Relaxed structures from a DFT study of CH3CC adsorbed on Al/Ni-terminated NiAl(110) precovered with 5.3 Al(CH3) per nm²

They can include metastable forms and reference structures, such as a clean host or a free molecule. Learned potentials proposed many of the starting structures, and made any amorphous part.

A slab (Al37C8H18Ni32), relaxed in rev-vdW-DF2 with the first 32 atoms held:
95
Lattice="9.9787 0 0 -3.3262 9.408 0 0 0 25" pbc="T T F"
Ni 0 0 6
Al 2.495 0 6
Ni 4.989 0 6
Al 7.484 0 6
Al -0.832 2.352 6
Ni 1.663 2.352 6
Al 4.158 2.352 6
Ni 6.652 2.352 6
Ni -1.663 4.704 6
Al 0.832 4.704 6
Ni 3.326 4.704 6
Al 5.821 4.704 6
Al -2.495 7.056 6
Ni 0 7.056 6
Al 2.495 7.056 6
Ni 4.989 7.056 6
Al 0.832 1.176 8.037
Ni 3.326 1.176 8.037
Al 5.821 1.176 8.037
Ni 8.316 1.176 8.037
Ni 0 3.528 8.037
Al 2.495 3.528 8.037
Ni 4.989 3.528 8.037
Al 7.484 3.528 8.037
Al -0.832 5.88 8.037
Ni 1.663 5.88 8.037
Al 4.158 5.88 8.037
Ni 6.653 5.88 8.037
Ni -1.663 8.232 8.037
Al 0.832 8.232 8.037
Ni 3.326 8.232 8.037
Al 5.821 8.232 8.037
Al 4.135 2.322 10.049
Ni 6.638 2.319 10.033
Al 9.133 2.351 10.016
Ni 3.326 4.702 10.04
Al 5.827 4.695 10.038
Al 2.516 0.042 10.069
Ni 1.637 2.383 10.055
Ni -1.656 4.727 10.083
Al 0.843 4.743 10.06
Al 2.505 7.045 10.121
Ni 4.999 7.035 10.138
Ni -0.006 7.081 10.098
Al 7.481 7.051 10.062
Ni -3.295 9.402 10.086
Ni 1.679 9.387 10.053
Al 4.161 9.373 10.067
Ni 8.35 1.187 12.001
Ni 4.991 3.491 11.971
Ni -0.1 3.565 11.983
Al 5.843 1.148 12.091
Al 2.472 3.548 12.055
Al 7.445 3.453 12.148
Ni 6.529 5.736 12.114
Al -0.873 5.918 12.124
Al 5.899 8.229 12.107
Al 0.902 8.251 12.088
Ni -1.613 8.399 12.117
Al 0.788 1.3 12.157
Al 4.116 5.794 12.166
Ni 3.317 1.229 12.257
Ni 1.564 5.847 12.285
Ni 3.483 8.202 12.267
C -2.351 7.146 13.27
C 7.281 6.079 13.933
Al 7.625 0.191 13.995
Al 4.284 2.579 13.986
Al 0.733 4.438 13.99
Al 2.432 7.107 14.087
Al -0.734 9.368 14.07
H 7.325 4.383 15.24
C 7.107 5.463 15.26
H 6.05 5.563 15.564
C 7.925 0.505 15.919
C 4.409 2.918 15.929
C 0.612 3.989 15.907
H 0.267 2.949 16.019
H 7.737 5.949 16.022
C -1.025 8.957 15.972
H 8.58 1.379 16.059
H 4.25 3.99 16.133
C 2.406 7.141 16.069
H -0.82 7.891 16.16
H -2.074 9.153 16.248
H 5.405 2.65 16.315
H 1.588 4.079 16.407
H -0.099 4.637 16.444
H 2.284 8.168 16.445
H 5.082 9.044 16.394
H 6.986 0.696 16.461
H 3.659 2.355 16.504
H 1.594 6.53 16.488
H 3.358 6.758 16.475
H 2.946 0.136 16.642

A slab (Al37C8H18Ni32), relaxed in rev-vdW-DF2 with the first 32 atoms held:
95
Lattice="9.9787 0 0 -3.3262 9.408 0 0 0 25" pbc="T T F"
Ni 0 0 6
Al 2.495 0 6
Ni 4.989 0 6
Al 7.484 0 6
Al -0.832 2.352 6
Ni 1.663 2.352 6
Al 4.158 2.352 6
Ni 6.652 2.352 6
Ni -1.663 4.704 6
Al 0.832 4.704 6
Ni 3.326 4.704 6
Al 5.821 4.704 6
Al -2.495 7.056 6
Ni 0 7.056 6
Al 2.495 7.056 6
Ni 4.989 7.056 6
Al 0.832 1.176 8.037
Ni 3.326 1.176 8.037
Al 5.821 1.176 8.037
Ni 8.316 1.176 8.037
Ni 0 3.528 8.037
Al 2.495 3.528 8.037
Ni 4.989 3.528 8.037
Al 7.484 3.528 8.037
Al -0.832 5.88 8.037
Ni 1.663 5.88 8.037
Al 4.158 5.88 8.037
Ni 6.653 5.88 8.037
Ni -1.663 8.232 8.037
Al 0.832 8.232 8.037
Ni 3.326 8.232 8.037
Al 5.821 8.232 8.037
Ni 1.649 2.319 10.032
Al 9.125 2.321 10.049
Al 4.144 2.351 10.016
Ni -1.663 4.702 10.04
Al 0.838 4.695 10.037
Al 7.506 0.041 10.07
Ni 6.626 2.383 10.055
Ni 3.335 4.727 10.082
Al 5.833 4.743 10.06
Al -2.484 7.044 10.122
Ni 0.011 7.035 10.139
Al 2.493 7.051 10.063
Ni 4.984 7.08 10.099
Ni -3.311 9.386 10.053
Al -0.829 9.373 10.067
Ni 1.695 9.401 10.087
Ni 3.361 1.186 12
Ni 0.003 3.491 11.97
Ni 4.89 3.564 11.982
Al 0.853 1.148 12.089
Al 2.456 3.453 12.146
Al 7.462 3.548 12.055
Ni 1.539 5.736 12.114
Al 4.117 5.917 12.126
Al 0.91 8.229 12.109
Al 5.892 8.25 12.091
Ni 3.377 8.4 12.117
Al 5.777 1.3 12.157
Al -0.873 5.793 12.165
Ni 8.307 1.228 12.258
Ni 6.554 5.847 12.287
Ni -1.506 8.202 12.267
C 2.64 7.145 13.268
C 2.309 6.071 13.928
Al 2.629 0.196 13.995
Al -0.701 2.578 13.985
Al 5.723 4.434 13.99
Al 7.428 7.101 14.088
Al 4.253 9.37 14.071
H 2.361 4.37 15.231
C 2.145 5.45 15.255
H 1.092 5.553 15.569
C 2.907 0.528 15.919
C -0.567 2.917 15.928
C 5.601 3.973 15.904
H 5.206 2.95 16.01
H 2.782 5.934 16.012
C 3.959 8.957 15.972
H 3.468 1.465 16.063
H -0.724 3.989 16.132
C 7.415 7.142 16.07
H 4.204 7.902 16.17
H 2.899 9.112 16.234
H 0.432 2.649 16.307
H 6.588 4.006 16.39
H -2.829 8.146 16.437
H 0.158 9.12 16.383
H 1.957 0.612 16.469
H 8.666 2.354 16.508
H 4.933 4.651 16.458
H 6.701 6.428 16.503
H -1.564 6.905 16.471
H 7.896 0.167 16.646

A slab (Al37C8H18Ni32), relaxed in rev-vdW-DF2 with the first 32 atoms held:
95
Lattice="9.9787 0 0 -3.3262 9.408 0 0 0 25" pbc="T T F"
Ni 0 0 6
Al 2.495 0 6
Ni 4.989 0 6
Al 7.484 0 6
Al -0.832 2.352 6
Ni 1.663 2.352 6
Al 4.158 2.352 6
Ni 6.652 2.352 6
Ni -1.663 4.704 6
Al 0.832 4.704 6
Ni 3.326 4.704 6
Al 5.821 4.704 6
Al -2.495 7.056 6
Ni 0 7.056 6
Al 2.495 7.056 6
Ni 4.989 7.056 6
Al 0.832 1.176 8.037
Ni 3.326 1.176 8.037
Al 5.821 1.176 8.037
Ni 8.316 1.176 8.037
Ni 0 3.528 8.037
Al 2.495 3.528 8.037
Ni 4.989 3.528 8.037
Al 7.484 3.528 8.037
Al -0.832 5.88 8.037
Ni 1.663 5.88 8.037
Al 4.158 5.88 8.037
Ni 6.653 5.88 8.037
Ni -1.663 8.232 8.037
Al 0.832 8.232 8.037
Ni 3.326 8.232 8.037
Al 5.821 8.232 8.037
Ni 5.01 0.01 10.048
Ni 1.675 2.347 10.035
Al 4.183 2.38 10.045
Al 0.843 4.696 10.007
Al -0.837 9.387 10.03
Ni 6.682 2.334 10.077
Al 9.152 2.325 10.054
Ni 3.339 4.72 10.067
Al 5.831 4.689 10.112
Ni 8.312 4.705 10.096
Ni -0.006 7.041 10.073
Al 7.48 7.033 10.083
Al 2.512 7.082 10.056
Ni 5.002 7.056 10.086
Al 4.16 9.404 10.084
Ni 6.643 9.378 10.113
Ni 3.332 1.182 11.948
Ni 0.031 3.535 11.974
Ni 1.644 5.879 11.968
Ni -1.576 8.219 12.045
Al 5.853 1.143 12.074
Al 0.927 1.165 12.104
Al 7.491 3.476 12.122
Al 2.439 3.562 12.142
Al 4.16 5.848 12.073
Al 0.842 8.281 12.116
Al 5.727 8.282 12.123
Ni 8.415 1.219 12.222
Ni 4.931 3.442 12.24
Al -0.743 5.816 12.162
Ni 3.287 8.175 12.244
Ni 6.689 5.754 12.264
C 7.011 7.478 13.283
C -1.888 6.785 13.674
Al 4.006 2.029 13.98
Al -0.625 2.51 13.976
Al 2.462 6.783 13.977
Al 7.447 0.058 14.064
Al 5.624 4.619 14.091
H -0.627 5.771 15.14
C -1.301 6.635 15.059
H -0.712 7.541 15.282
H -2.09 6.548 15.82
C 3.774 1.75 15.919
C -0.292 2.804 15.896
C 2.266 6.442 15.91
C 7.387 0.113 16.042
H 0.511 3.547 16.027
C 5.739 4.932 16.033
H 3.307 0.77 16.104
H 1.888 5.42 16.076
H 3.111 2.52 16.347
H 5.726 6.01 16.256
H 7.427 1.146 16.418
H 0.023 1.873 16.393
H 8.795 3.178 16.424
H 3.224 6.54 16.441
H 1.554 7.142 16.375
H 3.149 9.051 16.437
H 4.729 1.785 16.465
H 4.885 4.468 16.55
H 6.661 4.506 16.459
H 4.926 8.983 16.464

A slab (Al37C5H15Ni32), relaxed in rev-vdW-DF2 with the first 32 atoms held:
89
Lattice="9.9787 0 0 -3.3262 9.408 0 0 0 25" pbc="T T F"
Ni 0 0 6
Al 2.495 0 6
Ni 4.989 0 6
Al 7.484 0 6
Al -0.832 2.352 6
Ni 1.663 2.352 6
Al 4.158 2.352 6
Ni 6.652 2.352 6
Ni -1.663 4.704 6
Al 0.832 4.704 6
Ni 3.326 4.704 6
Al 5.821 4.704 6
Al -2.495 7.056 6
Ni 0 7.056 6
Al 2.495 7.056 6
Ni 4.989 7.056 6
Al 0.832 1.176 8.037
Ni 3.326 1.176 8.037
Al 5.821 1.176 8.037
Ni 8.316 1.176 8.037
Ni 0 3.528 8.037
Al 2.495 3.528 8.037
Ni 4.989 3.528 8.037
Al 7.484 3.528 8.037
Al -0.832 5.88 8.037
Ni 1.663 5.88 8.037
Al 4.158 5.88 8.037
Ni 6.653 5.88 8.037
Ni -1.663 8.232 8.037
Al 0.832 8.232 8.037
Ni 3.326 8.232 8.037
Al 5.821 8.232 8.037
Ni 0.001 0.006 10.049
Al 9.137 2.357 10.018
Ni -1.653 4.707 10.045
Al 5.826 4.701 10.036
Al 7.481 7.057 10.044
Al 2.506 0.032 10.068
Al 4.142 2.328 10.066
Ni 6.643 2.337 10.051
Ni 1.652 2.365 10.062
Al 0.841 4.739 10.072
Ni 3.328 4.705 10.063
Al 2.5 7.045 10.125
Ni 0.007 7.077 10.067
Ni 4.972 7.052 10.086
Ni 1.668 9.39 10.066
Al 4.15 9.379 10.073
Ni 8.322 1.207 11.982
Ni -0.076 3.548 11.983
Ni 5.018 3.521 11.997
Ni 6.651 5.849 11.964
Ni -1.667 8.267 12.003
Al 0.766 1.232 12.143
Al 5.822 1.162 12.088
Al 2.487 3.526 12.07
Al -0.894 5.936 12.14
Al 0.854 8.228 12.093
Al 5.904 8.201 12.135
Ni 3.286 1.185 12.248
Al 7.462 3.521 12.195
Al 4.194 5.821 12.17
Ni 1.613 5.83 12.262
Ni 3.444 8.223 12.258
Al 7.631 0.209 13.984
Al 4.263 2.511 13.983
Al 0.716 4.462 13.986
Al -0.918 9.243 13.999
Al 2.453 7.09 14.081
C 7.96 0.541 15.895
C 4.377 2.748 15.935
C 0.508 4.046 15.898
C -1.113 9.041 15.945
H 8.625 1.411 16.008
H 0.374 2.96 16.023
C 2.383 7.098 16.057
H 4.959 3.65 16.182
H -1.521 8.048 16.192
H 1.517 0.39 16.343
H -0.389 4.54 16.307
H 7.032 0.759 16.446
H 4.87 1.887 16.413
H 3.377 2.847 16.385
H 1.385 6.816 16.425
H 5.114 9.082 16.375
H 1.372 4.358 16.501
H 3.107 6.371 16.463
H 2.634 8.083 16.477
H -0.154 9.159 16.472
